* hydrolytic cleavage of the scandium–oxygen bond of the Sc2O3 model compound ScF2(H2O)-OSc(OH)2(H2O) by H2O in an aqueous medium, +3 explicit H2O, pure H2O, hydrolysis: r2SCAN-D4/SMD//B3LYP-D4 (remark: this method missed its lab check; the change with temperature is unreliable; the metal has fewer neighbors than in many solids, so may react far more easily than its film; the metal may hold too few waters; ωB97M-V's barriers on metals are below measured ones; forms with a further bridge, which can be much lower, were left out) log₁₀(k_TST/s⁻¹) per bond (pure H₂O, 80 °C) 5.4, log₁₀(k_TST/s⁻¹) per bond (pure H₂O, 160 °C) 6.6
* aqueous cleavage of the Si-Si bond of SiH2(OH)-SiH2BH3⁻ (a cluster model of boron-doped silicon) by OH⁻, with 3 extra explicit water molecules and 1 M etchant, via an associative route: PBE0-D3(BJ)/SMD//B3LYP-D4 (remark: this method missed its lab check; the change with temperature is unreliable; continuum solvation is poor at so high a charge; B3LYP-D4 and ωB97M-V disagree, so the saddle may be misplaced) common logarithm of the transition-state theory (TST) rate per bond per second in 1 molar etchant at 80 °C -2.7
* the aqueous cleavage of the Si-C bond of Si(OH)3-C2H5 (a cluster model of a low-k film, as made or after a plasma) by OH⁻, 3 further explicit waters, etchant at 1 mol/L, associative path: DLPNO-CCSD(T)/CBS//B3LYP-D4 plus ωB97M-V/SMD solvation (remark: this method missed its lab check; the change with temperature is unreliable) common logarithm of the transition-state theory (TST) rate per bond per second in 1 molar etchant at 80 °C -9.2
* aqueous cleavage of the Ti-N bond of Ti(OOH)(OH)2-NHTi(OH)3 (a cluster model of titanium nitride in peroxide) by HF with H3O⁺, explicit solvation by 3 extra waters, 1 molar etchant in preassociated form, bond from metal to entering group formed first: r2SCAN-D4/SMD//B3LYP-D4 (remark: this method missed its lab check; the change with temperature is unreliable; rough, as its top isn't a saddle; the metal has fewer neighbors than in many solids, so may react far more easily than its film; the metal may hold too few waters; ωB97M-V's barriers on metals are below measured ones; forms with a further bridge, which can be much lower, were left out) log10 of the Eyring rate constant per bond (s⁻¹) at 80 °C and 1 M preassociated etchant 9.8
* the aqueous cleavage of the Ge-Ge bond of Ge(GeH3)F2-GeH3 (a cluster model of germanium) by F⁻, 3 further explicit waters, etchant at 1 mol/L, associative path: ωB97M-V/C-PCM//B3LYP-D4 (remark: this method missed its lab check; the change with temperature is unreliable; B3LYP-D4 and ωB97M-V disagree, so the saddle may be misplaced; ωB97M-V's barriers for Ge and SiGe are far above those from measured etch rates) common logarithm of the transition-state theory (TST) rate per bond per second in 1 molar etchant at 80 °C -5.1
* the aqueous cleavage of the Hf-O bond of Hf(OH)3-OHf(OH)3 (a cluster model of HfO2) by H2PO4⁻, 3 further explicit waters, etchant at 1 mol/L, a path on which the metal first binds the new group: ωB97M-V/C-PCM//B3LYP-D4 (remark: this method missed its lab check; the change with temperature is unreliable; the metal has fewer neighbors than in many solids, so may react far more easily than its film; the metal may hold too few waters; ωB97M-V's barriers on metals are below measured ones; forms with a further bridge, which can be much lower, were left out) common logarithm of the transition-state theory (TST) rate per bond per second in 1 molar etchant at 80 °C -2.3, common logarithm of the transition-state theory (TST) rate per bond per second in 1 molar etchant at 160 °C 0.2
* the aqueous cleavage of the Ga-P bond of Ga(OH)2(H2O)-PH2 (a cluster model of GaP) by acid hydrolysis with H3O⁺, 2 further explicit waters, etchant at 1 mol/L, hydrolysis: r2SCAN-D4/SMD//B3LYP-D4 (remark: this method missed its lab check; the change with temperature is unreliable; the metal has fewer neighbors than in many solids, so may react far more easily than its film; the metal may hold too few waters; ωB97M-V's barriers on metals are below measured ones) common logarithm of the transition-state theory (TST) rate per bond per second in 1 molar etchant at 80 °C 4.6, common logarithm of the transition-state theory (TST) rate per bond per second in 1 molar etchant at 160 °C 6.1
* aqueous cleavage of the Si-Si bond of Si(BH3⁻)(SiH3)(OH)-SiH3 (a cluster model of silicon with boron) by OH⁻, with 3 extra explicit water molecules and 1 M etchant, via an associative route: r2SCAN-D4/SMD//B3LYP-D4 (remark: this method missed its lab check; the change with temperature is unreliable; continuum solvation is poor at so high a charge) common logarithm of the transition-state theory (TST) rate per bond per second in 1 molar etchant at 80 °C 0.3
* OH⁻-mediated Si–Ge bond scission in the SiGe model cluster Si(GeH3)F2-GeH3 in water, with 3 extra explicit water molecules and 1 M etchant, via an associative route: ωB97M-V/C-PCM//B3LYP-D4 (remark: this method missed its lab check; the change with temperature is unreliable; rough, as its top isn't a saddle; ωB97M-V's barriers for Ge and SiGe are far above those from measured etch rates) common logarithm of the transition-state theory (TST) rate per bond per second in 1 molar etchant at 80 °C 5.6
* the aqueous cleavage of the Al-N bond of Al(OH)2(H2O)-NHAl(OH)2(H2O) (a cluster model of AlN) by HCl, 3 further explicit waters, etchant at 1 mol/L, its parts already together, a path on which the metal first binds the new group: PBE0-D3(BJ)/SMD//B3LYP-D4 (remark: this method missed its lab check; the change with temperature is unreliable; the metal has fewer neighbors than in many solids, so may react far more easily than its film; the metal may hold too few waters; ωB97M-V's barriers on metals are below measured ones; forms with a further bridge, which can be much lower, were left out) log10 of the Eyring rate constant per bond (s⁻¹) at 80 °C and 1 M preassociated etchant 5.4
* Si-N bond breaking by aqueous NH4⁺/HF2⁻ etchant in the Si nitride model cluster Si(NH2)2(OH)-NHSiH3, associative reaction path, 1 M etchant as a preformed complex, 3 added explicit waters: r2SCAN-D4/SMD//B3LYP-D4 (remark: this method missed its lab check; the change with temperature is unreliable; probably overstates the barrier, as another protonated group would leave first; ωB97M-V's Si-N barriers are far below those from measured etch rates) log10 of the Eyring rate constant per bond (s⁻¹) at 80 °C and 1 M preassociated etchant 6.7
* OH⁻-mediated Sc–O bond scission in the Sc2O3 model cluster ScF2(H2O)-OSc(OH)2(H2O) in water, microsolvated by 3 additional H2O, c(etchant) = 1 mol/L, bond hydrolysis: r2SCAN-D4/SMD//B3LYP-D4 (remark: this method missed its lab check; the change with temperature is unreliable; the metal has fewer neighbors than in many solids, so may react far more easily than its film; the metal may hold too few waters; ωB97M-V's barriers on metals are below measured ones; forms with a further bridge, which can be much lower, were left out) common logarithm of the transition-state theory (TST) rate per bond per second in 1 molar etchant at 80 °C 5.8
* Si-Si bond cleavage in Si(OH)3-SiH3 (a cluster model of silicon) by OH⁻ in aqueous solution, with 6 extra explicit water molecules and 1 M etchant, via an associative route: LC-ωPBE-D3(BJ)/SMD//B3LYP-D4 (remark: this method missed its lab check; the change with temperature is unreliable) common logarithm of the transition-state theory (TST) rate per bond per second in 1 molar etchant at 80 °C 4.1
* H3PO4-facilitated water attack on cluster-modeled SiO2 (Si(OSiH3)(OH)F-OSiH3) with Si-O bond rupture in an aqueous medium, with 3 extra explicit water molecules and 1 M etchant, via an associative route: ωB97M-V/C-PCM//B3LYP-D4 (remark: this method missed its lab check; the change with temperature is unreliable) common logarithm of the transition-state theory (TST) rate per bond per second in 1 molar etchant at 80 °C 0.6, common logarithm of the transition-state theory (TST) rate per bond per second in 1 molar etchant at 160 °C 0.8
* aqueous cleavage of the Sn-O bond of Sn(OH)3-OGa(OH)2(H2O) (a cluster model of an oxide of In, Ga, Zn or Sn, such as IGZO or ITO) by HCl, explicit solvation by 3 extra waters, 1 molar etchant in preassociated form, bond from metal to entering group formed first: ωB97M-V/C-PCM//B3LYP-D4 (remark: this method missed its lab check; the change with temperature is unreliable; the metal has fewer neighbors than in many solids, so may react far more easily than its film; the metal may hold too few waters; ωB97M-V's barriers on metals are below measured ones; forms with a further bridge, which can be much lower, were left out) log10 of the Eyring rate constant per bond (s⁻¹) at 80 °C and 1 M preassociated etchant 4.0
* hydrolytic Si–N scission by liquid H2O in a Si(NH2)(OH)2-NHSiH3 cluster representing silicon nitride, associative pathway in pure water, 3 extra explicit H2O: PBE0-D3(BJ)/SMD//B3LYP-D4 (remark: this method missed its lab check; the change with temperature is unreliable; ωB97M-V's Si-N barriers are far below those from measured etch rates) log₁₀(k_TST/s⁻¹) per bond (pure H₂O, 80 °C) 4.9, log₁₀(k_TST/s⁻¹) per bond (pure H₂O, 160 °C) 4.9
* hydrolytic cleavage of the silicon–germanium bond of the SiGe model compound Si(GeH3)F2-GeH3 by H2O in an aqueous medium, associative pathway in pure water, 3 extra explicit H2O: PBE0-D3(BJ)/SMD//B3LYP-D4 (remark: this method missed its lab check; the change with temperature is unreliable; ωB97M-V's barriers for Ge and SiGe are far above those from measured etch rates) log₁₀(k_TST/s⁻¹) per bond (pure H₂O, 80 °C) 2.4, log₁₀(k_TST/s⁻¹) per bond (pure H₂O, 160 °C) 2.8
* the aqueous cleavage of the Si-O bond of Si(OSi(OH)3)2(OH)-OSi(OH)3 (a cluster model of SiO2) by HF with H3O⁺, 3 further explicit waters, etchant at 1 mol/L, its parts already together, associative path: r2SCAN-D4/SMD//B3LYP-D4 (remark: this method missed its lab check; the change with temperature is unreliable) log10 of the Eyring rate constant per bond (s⁻¹) at 80 °C and 1 M preassociated etchant 2.1
* aqueous cleavage of the Si-Si bond of SiH2(OH)-SiH2PH2 (a cluster model of phosphorus-doped silicon) by HF2⁻, with 3 extra explicit water molecules and 1 M etchant, via an associative route: r2SCAN-D4/SMD//B3LYP-D4 (remark: this method missed its lab check; the change with temperature is unreliable) common logarithm of the transition-state theory (TST) rate per bond per second in 1 molar etchant at 80 °C 1.6
* HBr attack on a GaCl2(H2O)-SbH2 cluster representing GaSb with Ga–Sb bond rupture in aqueous medium, explicit solvation by 3 extra waters, 1 molar etchant in preassociated form, bond from metal to entering group formed first: r2SCAN-D4/SMD//B3LYP-D4 (remark: this method missed its lab check; the change with temperature is unreliable; the metal has fewer neighbors than in many solids, so may react far more easily than its film; the metal may hold too few waters; ωB97M-V's barriers on metals are below measured ones) log10 of the Eyring rate constant per bond (s⁻¹) at 80 °C and 1 M preassociated etchant 2.4
* the aqueous cleavage of the Si-O bond of Si(CH3)2(OH)-OH (a cluster model of a low-k organosilicate) by F⁻, 3 further explicit waters, etchant at 1 mol/L, associative path: LC-ωPBE-D3(BJ)/SMD//B3LYP-D4 (remark: this method missed its lab check; the change with temperature is unreliable) common logarithm of the transition-state theory (TST) rate per bond per second in 1 molar etchant at 80 °C -4.5
* hydrolytic cleavage of the aluminum–antimony bond of the AlSb model compound Al(OH)2(H2O)-SbH2 by H2O in an aqueous medium, +3 explicit H2O, pure H2O, hydrolysis: r2SCAN-D4/SMD//B3LYP-D4 (remark: this method missed its lab check; the change with temperature is unreliable; the metal has fewer neighbors than in many solids, so may react far more easily than its film; the metal may hold too few waters; ωB97M-V's barriers on metals are below measured ones) log₁₀(k_TST/s⁻¹) per bond (pure H₂O, 80 °C) 9.5, log₁₀(k_TST/s⁻¹) per bond (pure H₂O, 160 °C) 9.7
* aqueous-phase Ge–Ge cleavage reaction of Ge(GeH3)(OH)2-GeH3 (a cluster model for Ge) with H3PO4, with 3 extra explicit water molecules and 1 M etchant, via an associative route: LC-ωPBE-D3(BJ)/SMD//B3LYP-D4 (remark: this method missed its lab check; the change with temperature is unreliable; ωB97M-V's barriers for Ge and SiGe are far above those from measured etch rates) common logarithm of the transition-state theory (TST) rate per bond per second in 1 molar etchant at 80 °C -12.2, common logarithm of the transition-state theory (TST) rate per bond per second in 1 molar etchant at 160 °C -9.7
* OH⁻-mediated Ga–P bond scission in the GaP model cluster Ga(OH)2(H2O)-PH2 in water, no further explicit waters, etchant at 1 mol/L, hydrolysis: ωB97M-V/C-PCM//B3LYP-D4 (remark: this method missed its lab check; the change with temperature is unreliable; the metal has fewer neighbors than in many solids, so may react far more easily than its film; the metal may hold too few waters; with so few waters the separated reactants lie too high, so the etchant seems too reactive; ωB97M-V's barriers on metals are below measured ones) common logarithm of the transition-state theory (TST) rate per bond per second in 1 molar etchant at 80 °C -1.7
* HO2⁻-mediated Si–H bond oxidation of the Si model cluster Si(SiH3)2F–H in water, 3 extra explicit H2O, [etchant] = 1 M, multistep oxidation pathway: PBE0-D3(BJ)/SMD//B3LYP-D4 (remark: this method missed its lab check; the change with temperature is unreliable) common logarithm of the transition-state theory (TST) rate per bond per second in 1 molar etchant at 80 °C 6.4
* aqueous cleavage of the Si-N bond of Si(OH)3-NHSiH3 (a cluster model of silicon nitride) by acetic acid, with 3 extra explicit water molecules and 1 M etchant, via an associative route: r2SCAN-D4/SMD//B3LYP-D4 (remark: this method missed its lab check; the change with temperature is unreliable; ωB97M-V's Si-N barriers are far below those from measured etch rates) common logarithm of the transition-state theory (TST) rate per bond per second in 1 molar etchant at 80 °C 5.0
* H3PO4-mediated Si–N bond cleavage in the Si(NH2)2F-N(SiH3)2 cluster model of SiN_x in water, with 3 extra explicit water molecules and 1 M etchant, via an associative route: PBE0-D3(BJ)/SMD//B3LYP-D4 (remark: this method missed its lab check; the change with temperature is unreliable; probably overstates the barrier, as another protonated group would leave first; ωB97M-V's Si-N barriers are far below those from measured etch rates) common logarithm of the transition-state theory (TST) rate per bond per second in 1 molar etchant at 80 °C 6.6, common logarithm of the transition-state theory (TST) rate per bond per second in 1 molar etchant at 160 °C 6.7
* the aqueous cleavage of the Si-O bond of Si(OH)2F-OSiH3 (a cluster model of SiO2) by H2F3⁻, 3 further explicit waters, etchant at 1 mol/L, associative path: PBE0-D3(BJ)/SMD//B3LYP-D4 (remark: this method missed its lab check; the change with temperature is unreliable) common logarithm of the transition-state theory (TST) rate per bond per second in 1 molar etchant at 80 °C 5.7
* aqueous cleavage of the Si-O bond of Si(CH3)3-OSiH3 (a cluster model of a low-k organosilicate) by water (helped by acetic acid), with 3 extra water molecules treated explicitly, 1 mol L⁻¹ etchant, direct pathway involving no adduct: ωB97M-V/C-PCM//B3LYP-D4 (remark: this method missed its lab check; the change with temperature is unreliable) common logarithm of the transition-state theory (TST) rate per bond per second in 1 molar etchant at 80 °C -5.3
* hydrolytic Si–N scission by liquid H2O in a Si(NH2)3-NHSi(OH)3 cluster representing silicon nitride, associative pathway in pure water, 3 extra explicit H2O: r2SCAN-D4/SMD//B3LYP-D4 (remark: this method missed its lab check; the change with temperature is unreliable; probably overstates the barrier, as another protonated group would leave first; ωB97M-V's Si-N barriers are far below those from measured etch rates) log₁₀(k_TST/s⁻¹) per bond (pure H₂O, 80 °C) 5.3, log₁₀(k_TST/s⁻¹) per bond (pure H₂O, 160 °C) 5.5
* the aqueous oxidation of the Ge-H bond of GeH(GeH3)2-H (a cluster model of germanium) by HO2⁻, 3 further explicit waters, etchant at 1 mol/L, one-step oxidation: PBE0-D3(BJ)/SMD//B3LYP-D4 (remark: this method missed its lab check; the change with temperature is unreliable; B3LYP-D4 and ωB97M-V disagree, so the saddle may be misplaced; ωB97M-V's barriers for Ge and SiGe are far above those from measured etch rates) common logarithm of the transition-state theory (TST) rate per bond per second in 1 molar etchant at 80 °C -4.6
* aqueous Sn-O scission with the HF/H3O⁺ pair as the etchant (Sn(OH)3-OSn(OH)3 cluster for SnO2), explicit solvation by 3 extra waters, 1 molar etchant in preassociated form, bond from metal to entering group formed first: r2SCAN-D4/SMD//B3LYP-D4 (remark: this method missed its lab check; the change with temperature is unreliable; the metal has fewer neighbors than in many solids, so may react far more easily than its film; the metal may hold too few waters; ωB97M-V's barriers on metals are below measured ones; forms with a further bridge, which can be much lower, were left out) log10 of the Eyring rate constant per bond (s⁻¹) at 80 °C and 1 M preassociated etchant 6.3